Calculations on gas-phase negative ion formation via e⁻ + TiCl2Br → TiClBr⁻ + Cl with PBE0-D3(BJ)//ωB97X-D3(BJ) (remark: not checked against measurements; a ground state's spin is unsure) yield a thermochemical threshold Eth(0 K) of 3.02 eV.
Calculations on the reaction [C2H6N]* + Hf(OiPr)4 → OiPr* + [C2H6N]Hf(OiPr)3 (Hf(OiPr)4 = tetraisopropoxohafnium) at a full inhibitor layer of bis(dimethylamino)dimethylsilane (bound by SiMe2(NMe2)2 → SiC4H12N* + C2H6N*; 1.3 per nm²) on clean W(110) surface (1.48 nm² cell) with r2SCAN+rVV10 (remark: not checked against measurements; from a constrained structure, not a true saddle) yield an apparent activation energy relative to the separated reactants of 0.98 eV and an energy barrier with respect to the adsorbed state of 1.95 eV.
With B3LYP-D4/C-PCM, we obtain for the third transition state in the aqueous cleavage of the Si-Si bond of SiHF2-SiH3 (a cluster model of silicon) by F⁻ (3 further explicit waters, etchant at 1 mol/L, associative path; at this point: Si-Si breaks) a Si(central)–Si(leaving) bond length of 3.216 angstrom and a magnitude of the unstable-mode frequency of 110 1/cm.
Calculations on monoclinic HfPdGe (P21/m) (r2SCAN structure, axes b < a < c) with GGA-PBEsol yield an average carrier speed at the Fermi level of 3.00 ×10⁵ m/s.
With a collision-limit estimate on PBE0-D3(BJ), we obtain for the gas-phase reaction TiCpCl3 → TiCl3 + Cp (remark: not checked against measurements) a log10 of an upper bound on the high-pressure rate constant in s⁻¹ at 200 °C of -12.1, a log10 of an upper bound on the high-pressure rate constant in s⁻¹ at 300 °C of -6.4 and a log10 of an upper bound on the high-pressure rate constant in s⁻¹ at 400 °C of -2.4.
Calculations on the gas-phase ion-pair formation e⁻ + SnMe3(NC4H8) → SnMe2(NC4H8)⁺ + CH3⁻ + e⁻ (ligand: pyrrolidino) with ωB97M-V//ωB97X-D3(BJ) (remark: not checked against measurements) yield a thermochemical threshold Eth(0 K) of 8.72 eV.
With GGA-PBEsol, we obtain for a 2-atom rhodium cluster adsorbed on the (2×1)-reconstructed Si(100) surface passivated by one OH and one H per dimer, with all OH aligned on one side of the row (lowest form found, including any reaction with the surface) (remark: the same calculation in r2SCAN+rVV10 missed its lab check; may include a change of the surface itself; an atom lies within the surface; it reacts with the surface, and a lower structure may well be missing) an average adatom–adatom binding energy per atom of the cluster, isolated-adatom reference (positive = attractive) of 0.13 eV.
With r²SCAN, we obtain for interstitial O in amorphous In-Zn oxide (In:Zn = 1:1) (at a site where it rests at charge 0 as a peroxide ion, with O bonded to Zn at 1.96 Å, In at 2.13 Å, and O bonded to Zn at 1.92 Å, In at 2.35 Å) (remark: a learned potential made the glass; not checked against measurements, and a related check on crystals missed; one site in one model) a (0/2-) transition level above the valence band of 0.17 eV.
With transition-state theory on PBEsol, we obtain for a single Ru adatom on one layer of pseudomorphic Co on Cu(100) (remark: not checked against measurements; the adatom is metastable, as it's lower once it enters or rearranges the surface; the added element's arrangement is assumed; the prefactor is assumed, and may be tenfold off) a per-path rate constant for adatom exchange with a surface atom at 25 °C of 3.5e+06 s⁻¹, a per-path rate constant for adatom exchange with a surface atom at 100 °C of 5.3e+07 s⁻¹, a per-path rate constant for adatom exchange with a surface atom at 250 °C of 1.2e+09 s⁻¹ and a per-path rate constant for adatom exchange with a surface atom at 400 °C of 6.6e+09 s⁻¹.
Calculations on gaseous RuO3F2 (name: difluorotrioxoruthenium) with ωB97X-D3(BJ) yield a shortest centre–ligand Ru–O bond distance of 1.631 angstrom, a max. central atom-ligand distance d(Ru-O) of 1.685 angstrom, a central atom–ligand distance d(Ru–F) of 1.887 angstrom, a F-Ru-F bond angle of 171 deg, a smallest ∠(F–Ru–O) of 88 deg and a maximum F-Ru-O angle of 94 deg.
Calculations on the splitting of surface-bound NO into adsorbed nitrogen and oxygen atoms on Co(0001) with optB88-vdW//rev-vdW-DF2 (remark: the same calculation in rev-vdW-DF2 missed its lab check) yield an Ea from the adsorbed reactant of 0.95 eV.
Calculations on the gas-phase reaction Sc(N(CH3)2)3 → Sc(CH3NCH2)(N(CH3)2) + HN(CH3)2 with transition-state theory on r2SCAN-D4//PBE0-D3(BJ) with Lindemann falloff (remark: the same calculation in ωB97M-V missed its lab check on main-group rates; the saddle lies below the separated products) yield a decadic logarithm of the maximum rate coefficient in s⁻¹ at 300 °C in 100 Pa of N2 of -3.0.
Calculations on the gas-phase reaction In(NHtBu)3 → In(NH2)(NHtBu)2 + Me2C=CH2 with r2SCAN-D4//PBE0-D3(BJ) (remark: not checked against measurements) yield a one-step enthalpic barrier at 298 K of 244.9 kJ mol⁻¹.
Calculations on the polar orthorhombic Pca2_1 phase of HfO2 with 12.5% of its cations replaced by Y clustered on neighbouring sites and 3.12% of its O sites vacant for charge compensation (stress-free, Hf28Y4O62 cell) with r2SCAN+rVV10 yield a mean net Bader charge of Y of 2.24 e, a mean net Bader charge of Hf of 2.72 e and a mean net Bader charge of O of -1.37 e.
With HISS, we obtain for an O vacancy near the interface of amorphous HfO2 on amorphous In3GaZn2O8 (2.1 Å into the amorphous HfO2 from interface 2, at a site bonded to 4 Hf) (remark: one site in one model; shallow levels aren't counted; a lower structure may be missing) an equilibrium charge state over the entire bandgap of amorphous In3GaZn2O8 of 2 e.
Calculations on the band of the Al-O stretch of OH bonded to two Al (2 modes per cell) at the reacting site before the step O-H* + O-MoF5* → (O)2MoF4* + HF (earlier: MoF6 binds at O-H and loses F as HF) on hydroxylated α-Al2O3(0001) surface with 15.3 bridging OH groups per nm² (1.4 nm² cell) with r2SCAN+rVV10 (remark: less sure, as it couples to atoms that were held) yield a relative weight of the specified vibration in the band of 42 %.